DFT results

When BaSn (Cmcm) is calculated with r²SCAN (remark: without LO-TO splitting), the highest Γ-point phonon frequency is 139 cm⁻¹.

When SmPd2Al3 (P6/mmm) is calculated with r²SCAN (remark: without LO-TO splitting), the highest Γ-point phonon frequency is 436 cm⁻¹.

When tetragonal Bi2LuO4Cl (P4/mmm) is calculated with r²SCAN (remark: without LO-TO splitting), the highest Γ-point phonon frequency is 559 cm⁻¹.

We ran r²SCAN on cubic Cr4AlCoS8 (F-43m) (remark: without LO-TO splitting) and found that its highest Γ-point phonon frequency is 428 cm⁻¹.